amorphous InGaZnO4 of low density (5.24 g/cm³), O atom (bonded to 1 Ga and 3 Zn; 3.21 Å from the defect) at interstitial H (charge +1; as a hydroxyl; nearest metals Zn at 2.4 Å, In at 2.6 Å, Zn at 2.6 Å, Zn at 2.8 Å and In at 2.9 Å) / r2SCAN (remark: not checked against measurements; a learned potential made the glass; without the cell's charged background, about 0.2 eV higher per unit of positive charge; with the core hole its sign may differ) / initial-state oxygen 1s core-electron binding energy minus its mean value in the film without defects 0.75 eV / change in the atom's initial-state O 1s binding energy on introducing the defect 0.15 eV
clean NiAl(110), surface Ni atom (bonded to H, 6 Al and 4 Ni, and to Si of the adsorbate; level with the adsorbate-free surface's top heavy atom) beside reacted SiH3Cl (split into SiH3 (on Ni) and Cl (on Al and Ni)), at a coverage of 1.08/nm² / PBEsol ΔSCF on r2SCAN+rVV10 geometries (remark: its lab check passed, but had no case like this; other products may be lower) / Ni 2p3/2 binding energy (referenced to the Fermi level, calibrated to one measured line) 853.08 eV / Ni 2p3/2 BE shift from the substrate signal 0.21 eV
the gas-phase dissociation Ni(CO)3(NCMe) → Ni(CO)3 + MeCN, NCMe: acetonitrile / PBE0-D3(BJ)//ωB97X-D3(BJ) (remark: not checked against measurements) / bond dissociation energy D_0 0.60 eV
non-crystalline Si3N4 with 4.3 surface NH2 and 4.3 surface NH per square nanometer, reaction Ru(tmm)(CO)3 → RuC7H6O3(NH2)* (in which the surface's Si-N bond parts, with what it took from the surface in brackets; Ru(tmm)(CO)3 = tricarbonyl(trimethylenemethane)ruthenium), slab cell with a surface area of 1.16 nm² / r2SCAN+rVV10 (remark: this method missed its lab check on barriers; its edge-sharing tetrahedra may be unusually reactive; one patch of a glass that a learned potential made; the slab has a lower form) / surface reaction barrier starting from the adsorbed state 1.64 eV / transition-state energy relative to the separated reactants 0.96 eV
α-aluminium oxide, Fe in an interstitial position, charge +3, spin 1/2, about Ci symmetry, nucleus: O with 4 Al at 1.85 to 1.97 Å, 3.27 Å from the atom with the most spin, mean of 2 alike / HSE06 / a_iso(¹⁷O) -1.12 MHz / axial component of the ¹⁷O hyperfine tensor, (A∥ − A_iso)/2 -0.43 MHz / ¹⁷O quadrupole coupling constant 2.54 MHz / nuclear quadrupole coupling asymmetry η 0.40 / Voronoi spin population of the atom 0.001 electrons / l = 1 component of the spin population in the atom's PAW sphere 0.001 electrons
PF3 adsorbed on CoSi(100) exposing both Co and Si atoms / rev-vdW-DF2 / nearest surface Co distance from adsorbate P 2.06 Å / r(F–P) within the adsorbate 1.58 Å
O2 adsorbed on Ru(10-15) with a precoverage of 5.9 C2H5 nm⁻², lateral cell area: 1.35 nm² / RPBE//rev-vdW-DF2 (remark: the same calculation in rev-vdW-DF2 missed its lab check on clean surfaces; it may split as it lands; an adsorbed state may be short-lived; the layer has a lower arrangement that the search missed; the search may have missed a lower arrangement of the layer) / change in adsorption energy relative to the clean surface (positive = weaker binding) 1.26 eV
cuprite dicopper oxide, N in an interstitial position, chemical potentials referenced to the elemental phases / r2SCAN with HSE06 band edges (remark: a lower state may be missing; not checked against measurements) / formation energy (E_F = E_g/2) 3.19 eV / ground-state defect charge for E_F − E_V = E_g/2 0.00 e
amorphous In-Ga-Zn oxide (In:Ga:Zn = 1:1:4), O atom (bonded to 1 Ga and 3 Zn at 1.86 to 2.09 Å), defect-free, quenched sample 1 / r2SCAN with semicore states (remark: such values missed their lab check; a learned potential made the glass) / ¹⁷O NMR quadrupolar coupling parameter C_Q 2.16 MHz
solution-phase oxidation by HO2⁻ of the Si–Sn linkage in SiF3–SnH3 (a cluster mimicking SiGeSn, with water as solvent), 3 additional explicit water molecules, 1 M etchant, stepwise oxidation / ωB97M-V/SMD//B3LYP-D4 (remark: this method missed its lab check) / electronic energy of the seventh transition state relative to the separated reactants (Si-O breaks) -101.2 kJ/mol / electronic energy of the seventh intermediate relative to the separated reactants (adduct) -122.0 kJ/mol / electronic energy of the eighth transition state relative to the separated reactants (Sn-O forms, Si-Sn breaks and O-O breaks) -73.4 kJ/mol / ΔE_el(separated reactants → product complex) -593.7 kJ/mol
Si(110) with one H on every top Si atom after H→F exchange of 9.6 per nm², removal of one surface atom as SiF4(g), A = 1.25 nm² per surface cell / HSE06//r2SCAN+rVV10 (remark: not checked against measurements; an upper bound) / energy required for removal at the least strongly held site found, any ligands being taken from the surface 2.77 eV
(-111)-oriented monoclinic HfO2 after surface hydroxylation (2.3 × 10¹⁴ terminal and 2.3 × 10¹⁴ bridging OH groups/cm²), Cl atom (bonded to B, and to Hf of the surface; one of 2 alike) of intact adsorbed BCl3, at a coverage of 0.76/nm² / r2SCAN+rVV10 (remark: a bond of the surface opens) / Cl–B bond length 1.89 Å / r(Cl_ads–Hf_surf) 3.06 Å / z coordinate relative to the highest non-hydrogen atom of the slab without adsorbate 0.9 Å
Al2SiO5 (amorphous), reaction Si-O + HF → Si-F + H-O of one molecule with one Si-O bond, one bond chosen as representative, 1.63 Å long, coordination 4 O at the attacked Si and 2 Si at the leaving O, angle at that O 170° / rev-vdW-DF2 on r2SCAN+rVV10 geometries (remark: not checked against measurements; a learned potential made the glass; other bonds change too; the search is unsure in glasses with a metal) / pre-reactive complex energy relative to the separated reactants (free molecule and empty glass) -0.41 eV
an isolated pair of neutral Cl and Cr atoms, lowest electronic state found, spin-unrestricted / scalar-relativistic r2SCAN / expectation value of the total spin-squared operator S² at r = 0.5 Å 0.75 / expectation value of the total spin-squared operator S² at r = 0.6 Å 0.76 / expectation value of the total spin-squared operator S² at r = 0.7 Å 0.75 / expectation value of the total spin-squared operator S² at r = 0.8 Å 3.76 / expectation value of the total spin-squared operator S² at r = 0.9 Å 3.76 / expectation value of the total spin-squared operator S² at r = 1 Å 3.76
free-standing ZrO2 slab (parent phase: polar orthorhombic Pca21, orientation: (111), cation layers: 5), polar axis ∥ c, H2O adsorbed on both sides (2 per side per 46 Å² cell), the positive side losing 1 H⁺ per cell to the negative side / r2SCAN+rVV10 (remark: not checked against measurements) / avg. O bond length (O CN = 3, positive polar face) 2.17 Å / mean Bader charge q_B of μ_3-O at the surface on the positive side of the polarization -1.32 e / avg. O bond length (O CN = 4, positive polar face) 2.19 Å / mean Bader charge q_B of μ_4-O at the surface on the positive side of the polarization -1.34 e / ⟨d(M–OH)⟩ for μ_2-OH on the P+ face 2.25 Å / average net Bader charge of 2-fold cation-coordinated OH at the positive polar surface -0.71 e
Al(CH3)Cl2 adsorbed on Al/Co-terminated CoAl(110) / rev-vdW-DF2 (remark: some starts fell apart, so it may be short-lived) / longest intra-adsorbate Al-Cl bond length 2.37 Å
alpha-quartz silicon dioxide [P3_221], Te substitutional on O, μ_tot(q = +1) = 1 μB, μ_tot(q = 0) = 0 μB / HISS (remark: such values missed their lab check) / reorganisation energy λ for q = +1, starting at the q = 0 equilibrium geometry 0.96 eV / Huang–Rhys S of the final charge state +1 after a vertical transition at the geometry of charge state 0 21 / effective vibrational energy ħΩ of the charge +1 state along the +1/0 configuration coordinate 35 meV / reorganisation energy λ for q = 0, starting at the q = +1 equilibrium geometry 0.99 eV / Huang–Rhys S of the final charge state 0 after a vertical transition at the geometry of charge state +1 21 / effective vibrational energy ħΩ of the charge 0 state along the +1/0 configuration coordinate 36 meV
tantalum metal [P4_2/mnm], substitutional Co atom, energetically preferred site among the inequivalent ones / PBEsol on r2SCAN geometries / local magnetic moment on Co 0.0 Bohr magnetons
thermal ALD of IrSi on Si-terminated IrSi(011) (b < a < c setting) using Ir(CH2CHCH2)3 followed by SiH3Cl, doses: 10 Pa for 2 s then 100 Pa for 10 s, with 5 s purges / a mean-field microkinetic model on r2SCAN+rVV10//rev-vdW-DF2 (worse than guessing on published processes) (remark: this model missed its lab check; growth from the precursor alone may be false; the model has no sink for the precursor's carbon, so any that stays limits growth; some by-products' volatility is assumed; unlimited, CVD-like growth from an endless supply of gas, off the film's composition, with solid C favoured) / net Ir GPC at 300 °C 3.6 atoms/nm² / net Si GPC at 300 °C 6.1 atoms/nm² / net Ir GPC at 400 °C 52 atoms/nm² / net Si GPC at 400 °C 86 atoms/nm²
gas-phase oxidative addition Rh(C2H4)(acac) + SiH2Cl2 → Rh(SiH2Cl)(C2H4)(acac)Cl, acac: acetylacetonate / r2SCAN-D4//ωB97X-D3(BJ) (remark: the same calculation in ωB97M-V missed its lab check on transition metals' reaction enthalpies; the bond is only partly broken in the product) / heat of reaction ΔH at 298 K -142.3 kJ/mol
otherwise clean Si(001)-2×1 with one C atom in the nearest top site of the same kind that isn't bonded to the site, reaction SiH2Cl* → SiHCl* + H* (decomposition of an adsorbed fragment; the group's H moves to a surface Si atom that is three or more bonds from its site, and its Si atom bonds to a surface C atom that is two bonds from its site) at the two atoms of one dimer (Si-SiH2Cl and Si-Cl), lateral cell area of 2.36 nm² / r2SCAN+rVV10 (remark: this method missed its lab check on barriers; a lower path may exist; the reference surface relaxed to a lower form) / ΔE‡ 1.49 eV / reverse barrier height E_b,rev 1.93 eV
Nb7B6C3 [Cmmm], r2SCAN structure, axes a < c < b / LAK + Boltzmann transport with a constant mean free path (remark: the same calculation in r2SCAN missed its lab check; so anisotropic that a polycrystal's value can lie far from the mean) / ordinary R_H at 295 K (H ∥ a, low-field limit, negative if electron-like) -5.45 ×10⁻¹⁰ m³/C / ordinary R_H at 295 K (H ∥ b, low-field limit, negative if electron-like) -9.51 ×10⁻¹⁰ m³/C / normal Hall coefficient at 295 K in a weak magnetic field parallel to c (negative for n-type conduction) -3.12 ×10⁻¹⁰ m³/C / ordinary Hall coefficient R_0 in the weak-field limit at 295 K, averaged over directions (negative for electron-like carriers) -6.03 ×10⁻¹⁰ m³/C
gas-phase fragmentation of the WF4(NH2)⁻ anion to WF3(NH2)⁻ and atomic fluorine / ωB97M-V//ωB97X-D3(BJ) (remark: not checked against measurements) / dissociation energy at 0 K 5.39 eV
gaseous SiMe2Ph⁻, singlet, anion of: dimethyl(phenyl)silicon / ωB97X-D3(BJ) / Hirshfeld charge of the silicon atom -0.12 e / Hirshfeld charge q(CH3) of each methyl ligand -0.24 e / Hirshfeld charge on the phenyl ligand -0.40 e
the gas-phase dissociative electron attachment e⁻ + IrCp(C2Me2) → IrCp⁻ + MeC≡CMe, C2Me2: 2-butyne / B2GP-PLYP-D3(BJ)//ωB97X-D3(BJ) (remark: not checked against measurements) / thermochemical onset at 0 K 3.49 eV
clean Mo(110) surface, reaction MoOCl4 → MoOCl3* + Cl* at a full inhibitor layer of butylphosphonic acid (bound by BuPO3H2 → PC4H10O3* + ½ H2; 5.9 per nm²), less one molecule per cell,, 1.54 nm² supercell, gas pressure 10 Pa / transition-state theory on optB88-vdW//r2SCAN+rVV10 (remark: not checked against measurements; each molecule is taken to wait as the bound ion; from a constrained structure, not a true saddle; the adsorbed precursor is ionized, so this holds only at about one per cell; the inhibitors move aside, over an unknown barrier; the reference layer relaxed to a lower form; the top may be a constrained point on the way into the layer; with estimated vibrations) / Arrhenius activation energy of the reaction from the adsorbed state at 400 °C 1.88 eV / lg(k/s⁻¹) for the reaction starting from the adsorbed state, 400 °C -1.9 / log10 of the forward turnover frequency in s⁻¹ at 400 °C, neglecting the reverse reaction -1.9
gas-phase dissociation Et2S2⁻ → CH3CH2SSCH2CH2 + H⁻, parent molecule: diethyl disulfide / ωB97M-V//ωB97X-D3(BJ) (remark: not checked against measurements) / dissociation energy at 0 K 3.65 eV
clean Cu(111) surface, C atom (bonded to H and 2 C; one of 3 alike) of intact adsorbed benzaldehyde, at a coverage of 1.14/nm² / r2SCAN+rVV10 / C–H bond length 1.09 Å / shortest C–C bond 1.41 Å / longest C-C bond distance 1.43 Å / z coordinate relative to the highest non-hydrogen atom of the slab without adsorbate 2.1 Å
Rh_2 adsorbed on pristine rutile TiO2(110), most stable structure located, not reacted with the substrate / PBEsol (remark: the same calculation in r2SCAN+rVV10 missed its lab check; depends on the slab's thickness) / per-atom dissociation energy of the supported cluster into isolated adatoms 0.82 eV / detachment energy of one atom to an isolated adatom 1.65 eV / E_form per atom (vs. bulk metal) 2.65 eV / average binding energy per atom of the supported cluster, free-atom reference (positive = bound) 4.02 eV